First-principles data

Bi segregated at the Σ7 (321)[-111] symmetric tilt grain boundary in fcc Al, site of lowest segregation energy, one solute atom per 1.19 nm² / r2SCAN / solute-to-nearest-Al distance for the Bi solute 2.97 Å / net Bader charge of the Bi solute -0.55 e / volume of the Voronoi polyhedron around the Bi solute 21.5 Å3